PBEsol ΔSCF on r2SCAN geometries gives the point defect B(Hf) in monoclinic hafnia (P21/c, monoclinic) (charge -1, atom: O with 1 B at 1.36 Å and 2 Hf at 2.15 to 2.23 Å, 1.4 Å from the defect) (remark: such values missed their lab check) a core-level O 1s binding-energy shift (relative to the same site in the perfect crystal) of 1.06 eV and a core-level O 1s binding-energy shift (relative to the mean over O's sites in the perfect crystal) of 0.82 eV.
GGA-PBEsol gives the band of the umbrella of SiH3 bonded to Si (one mode per cell) at the reacting site after the step Si2H6(g) → Si2H5* + H* (at an adatom and the nearest rest atom (bare Si and bare Si)) on clean Si(111)-2×2 with adatoms (1.5 nm² cell) (remark: the product may have lower forms) a harmonic wavenumber of 807 cm-1.
r²SCAN predicts that Gd-doped polar orthorhombic HfO2 (Pca2₁) with Gd on 6.25% of cation sites and charge-compensating vacancies on 1.56% of O sites ((111) film, 0% biaxial strain, one Hf30Gd2O63 SQS) (remark: not checked against measurements) has a lattice constant a of 5.262 Å, a lattice constant b of 5.052 Å and a lattice constant c of 5.098 Å.
r2SCAN+rVV10 + harmonic transition-state theory on rescaled r2SCAN geometries and vibrations predicts that O(i) migration in vanadium (Im-3m, cubic) (p(H2O) = p(H2) = 1 bar, assuming a dilute solution and no compound formation) (remark: the same calculation in r2SCAN missed its lab check on diffusivities; run without spin, though r2SCAN would give the crystal moments; beyond the dilute limit, so only a formal value) has a log10 of the permeability in atoms/(m s) (100 °C) of 37.7, a log10 of the permeability in atoms/(m s) (400 °C) of 30.0 and a log10 of the permeability in atoms/(m s) (800 °C) of 26.5.
HSE06 on r2SCAN geometries gives an O atom (bonded to 3 In and 1 Ga; to 2 In and 1 Ga without the defect; 3.41 Å from the defect) at interstitial H (charge +1; as a hydroxyl; nearest metals In at 2.7 Å, Ga at 2.9 Å, In at 2.9 Å, Ga at 3.2 Å and Ga at 3.3 Å) in In-Ga-Zn oxide (amorphous, 1:2:1 metal atomic ratio) (remark: such values missed their lab check; a learned potential made the glass; includes a lasting rearrangement of the glass) a quadrupole coupling C_Q of ¹⁷O of -2.62 MHz.
r2SCAN+rVV10 gives the reaction Si-N + NH3 → Si-NH2 + H-N of one molecule with one Si-N bond in amorphous Hf2Si2O5N2 (at one 1.78 Å bond picked for a low transition state and for a low product, with the attacked Si bonded to 3 O and 1 N, and the leaving N to 3 Si at angles of 116° and 120° to the bond, in the product) (remark: a learned potential made the glass; other bonds change too) a distance from the attacked Si to the leaving N of 3.54 Å, a distance from the attacked Si to the molecule's N of 1.68 Å, a distance from the molecule's N to the transferred H of 2.75 Å and a distance from the leaving N to the transferred H of 1.02 Å.
GGA-PBEsol gives tungsten (Im-3m, cubic) (pulled along [111] under a steady isostatic pressure of 4 GPa, otherwise free to deform, stress and strain zeroed after pressurization) (remark: not checked against measurements) an ideal tensile strength (first peak of the true stress) of 43.5 GPa and an engineering tensile strain at the peak stress of 25 %.
non-spin-polarized r2SCAN+rVV10//rev-vdW-DF2 in VASP predicts that the reaction SiClCH3* → SiCH3* + Cl* on NiSi(111) (remark: the same calculation in rev-vdW-DF2 missed its lab check; these minima needn't be the lowest) has a forward barrier from the local minimum just before the transition state of 0.002 eV and a reverse barrier from the local minimum just after the transition state of 0.998 eV.
r²SCAN gives an extra Al atom in amorphous Ti35Al15N50 (relaxed from the largest voids, mean over sites) (remark: not checked against measurements; a learned potential made the glass) a solution energy (against bulk Al) of 0.46 eV.
r2SCAN+rVV10 gives Ta(NMe2)5 adsorbed on chlorinated rutile TiO2(110), with 2.6 terminal Cl and 2.6 bridging Cl per nm² (associative (non-dissociative) adsorption at 0.87 nm⁻²) (remark: the gap nearly closes, so it's sensitive to the cell and method) a shortest bond from adsorbate Ta to surface Cl of 2.91 Å, a largest change in Ta-N bond length on adsorption of 0.106 Å and a largest change in C-H bond length on adsorption of 0.010 Å.
HSE06 on r2SCAN geometries gives an In atom (bonded to 5 O; 3.54 Å from the defect) at an O vacancy (charge 0; the missing O was bonded to 2 In, 1 Ga and 1 Zn; nearest metals Ga at 1.6 Å, In at 1.8 Å, Zn at 2.3 Å, In at 2.7 Å and In at 3.5 Å) in In-Ga-Zn oxide (amorphous, 5:1:6 metal atomic ratio) (remark: such values missed their lab check, which had only other elements; a learned potential made the glass; the sign means little, as η is near 1) a quadrupole coupling C_Q of ¹¹⁵In of -140 MHz.
ωB97M-V/SMD//B3LYP-D4 with 12 explicit outer waters plus a DLPNO-CCSD(T) correction found without them predicts that the substitution of C2H3O2⁻ for H2O in aqueous [Co(H2O)6]³⁺ to form [Co(C2H3O2)(H2O)5]²⁺ (ligand, in any protonation state: acetate) (remark: the same calculation in ωB97M-V/SMD missed its lab check; the method's mean absolute error on like measurements is 2.3 log units) has a log10 of the binding constant at 25 °C of 6.9.
r2SCAN+rVV10 predicts that polar orthorhombic (Pca21) ZrO2 with Al on 3.12% of the cation sites, Gd on 3.12% of the cation sites and compensating vacancies on 1.56% of the O sites (stress-free, one quasi-random Zr30AlGdO63 cell) has a mean Bader charge of Al of 2.57 e, a mean Bader charge of Zr of 2.69 e, a mean Bader charge of Gd of 2.21 e and a mean Bader charge of O of -1.36 e.
r2SCAN+rVV10//rev-vdW-DF2 predicts that the reaction CH2NCH2* → CH2N* + CH2* on N/Ti-terminated TiN(100) (remark: not checked against measurements) has a reaction energy (each species adsorbed separately) of 1.09 eV.
r2SCAN+rVV10 predicts that the reaction [C2H5S]* + HfCl4 → Cl* + [C2H5S]HfCl3 at a full inhibitor layer of ethanethiol (bound by EtSH → C2H5S* + ½ H2; 6.1 per nm²) on bare Cu(111) (1.48 nm² cell) (remark: not checked against measurements) has a reaction energy (from the separated reactants to the adsorbed products) of 0.63 eV.
ωB97M(2)//PBE0-D3(BJ) gives the gas-phase reaction Ta(iBu)F4 → TaF4 + iBu a bond dissociation enthalpy at 298 K of 287.9 kJ/mol.
HSE06 predicts that O_Se + V_Se (same atomic plane) in a free-standing 2H-MoSe2 ML (remark: such sites, shapes and spins missed their lab check) has a net spin moment (charge +1) of 1 μB, a distance from the O atom to its nearest neighbour, Mo (charge +1) of 2.00 Å, a Bader charge of the O atom (charge +1) of -1.10 e, a net spin moment (charge 0) of 0.0 μB, a distance from the O atom to its nearest neighbour, Mo (charge 0) of 2.02 Å and a Bader charge of the O atom (charge 0) of -1.10 e.
r²SCAN predicts that MgPt5P (P4/mmm, tetragonal) (r²SCAN geometry) has a mean Fermi velocity of 6.09 ×10⁵ m/s.
r²SCAN gives ZrO2:Y (tetragonal P42/nmc, 12.5 cat.% Y, compensating V_O at 3.12% of O sites, dopants sequentially filling adjacent cation planes ⊥ polar-phase c axis) (Zr28Y4O62 periodic cell, no epitaxial constraint, relaxed lattice) (remark: the same calculation in r2SCAN+rVV10 missed its lab check; the tetragonal cell is distorted, and is tetragonal only on average; the cell is held, and may deform if free) a mean static permittivity (at fixed strain) of 34.1, a lowest principal static permittivity (at fixed strain) of 27.6, a middle principal static permittivity (at fixed strain) of 35.0 and a highest principal static permittivity (at fixed strain) of 39.5.
harmonic transition-state theory on optB88-vdW//rev-vdW-DF2 predicts that cleavage of SiCl2CH2CHCH2* into CH2CHCH2* and SiCl2* on IrSi(011) terminated by Si (axis convention b < a < c) (remark: the same calculation in rev-vdW-DF2 missed its lab check on barriers) has a log10 of the forward rate constant in s⁻¹ (200 °C) of 5.9, a log10 of the forward rate constant in s⁻¹ (300 °C) of 7.3, a log10 of the forward rate constant in s⁻¹ (400 °C) of 8.2 and a log10 of the backward rate constant in s⁻¹ (300 °C, per site at unit coverages) of 4.9.
r2SCAN-D4/SMD//B3LYP-D4 gives the Si-O bond-breaking step in wet etching of Sn silicate by aqueous H3PO4 (cluster model Si(OH)3-OSn(OH)3) (extra explicit waters: 3, etchant: 1 M, mechanism: associative, path: alternative to the lowest found) (remark: this method missed its lab check; the metal has fewer neighbors than in many solids, so may react far more easily than its film; the metal may hold too few waters; forms with a further bridge, which can be much lower, were left out) a Gibbs energy barrier at 25 °C (largest rise from the reactants or any minimum reached first) of 54.4 kJ/mol.
B2GP-PLYP-D3(BJ)//ωB97X-D3(BJ) predicts that the gas-phase dissociation GeH2(iPr) → GeH2 + iPr (remark: not checked against measurements) has a bond dissociation energy at 0 K of 1.91 eV.
LAK on r2SCAN geometries gives an O atom (bonded to 1 In, 1 Ga and 1 Zn; to 1 In, 2 Ga and 1 Zn without the defect; 3.15 Å from the defect) at an O vacancy holding one H (charge -1; as H on metal; the missing O was bonded to 1 In, 1 Ga and 1 Zn; nearest metals Zn at 1.5 Å, Ga at 1.6 Å, In at 2.4 Å, Ga at 3.1 Å and Zn at 3.3 Å) in amorphous In-Ga-Zn oxide (In:Ga:Zn = 1:3:2) (remark: such values missed their lab check; a learned potential made the glass; the structure isn't a minimum in HSE06; metals trap two of the electrons, and in HSE06 such forms are almost never as stable as charge +1) a quadrupole coupling C_Q of ¹⁷O of -3.06 MHz.
PBE0-D3(BJ)//ωB97X-D3(BJ) predicts that the gas-phase ion-pair formation e⁻ + SiBr(OMe) → SiBr⁺ + OCH3⁻ + e⁻ (remark: not checked against measurements) has a thermochemical threshold energy at 0 K of 10.53 eV.
rev-vdW-DF2 predicts that the reaction TaH2Cp2* → TaH2(Cp)* + (Cp)* on Si-terminated TaSi2(10-12) (remark: the barrier may be far too high, as the path may not begin at the reactant's lowest pose) has a Ta-C distance in the transition state (breaking bond) of 3.22 Å, a magnitude of the transition state's imaginary frequency (rigid slab) of 27 cm-1, a net Bader charge on the adsorbate in the transition state of -0.61 e and a zero-point correction to the forward barrier of -0.06 eV.
rev-vdW-DF2 predicts that an antiparallel bilayer of SnS2 in AbC AcB stacking (at -2% biaxial strain, sites lettered from the bottom, anions in capitals) (remark: not checked against measurements) has a valence band maximum relative to the vacuum above of -6.730 eV and a conduction band minimum relative to the vacuum above of -5.447 eV.
RPBE//rev-vdW-DF2 predicts that adsorbed RuHCl(CO)3 on Ru(0001) (remark: the same calculation in rev-vdW-DF2 missed its lab check; a ligand is bound by another atom than usual; some starts fell apart, so it may be short-lived) has a formation energy (against Ru(s), CH4(g), H2O(g), HCl(g) and H2(g)) of 3.99 eV.
optB88-vdW//rev-vdW-DF2 predicts that the reaction TiCpCl2* → TiCl2* + (Cp)* on Al-terminated Al3Ti(110) (remark: the same calculation in rev-vdW-DF2 missed its lab check; DFT didn't follow the whole path; an earlier saddle may be higher) has an activation barrier from the adsorbed reactant of 1.34 eV.
r²SCAN predicts that an O vacancy in an W(110)/monoclinic HfO2(010)/W(110) stack with 5.6 more O per nm² (interface 2, 1.9 Å from the electrode's outermost plane, site bonded to 2 Hf and 1 W, 9.4×10¹³ /cm²) (remark: one site in one model; not checked against measurements) has a formation energy at the electrode's Fermi level (against O2 molecules) of 4.68 eV, a scavenging energy to move this site's O into the electrode (negative if favourable) (between the electrode's inner atoms) of 4.85 eV and an energy to move this site's O to the nearer interface (negative if favourable) of 0.81 eV.
RPBE//rev-vdW-DF2 gives the reaction CH2CHCH(CH2)O* → CH2CH(O)CHCH* + H* on Ir(111) an activation barrier from the adsorbed reactant of 0.62 eV.
ωB97M-V//ωB97X-D3(BJ) predicts that bond cleavage in isolated TaCl(OH)⁻ giving TaCl + OH⁻ (remark: not checked against measurements; includes a large, rough spin-orbit shift; a ground state's spin is unsure) has a dissociation energy at 0 K of 4.95 eV.
ωB97M-V//ωB97X-D3(BJ) predicts that the gas-phase dissociation Te(vinyl)⁺ → Te⁺ + C2H3 (remark: not checked against measurements) has a dissociation energy at 0 K of 3.38 eV.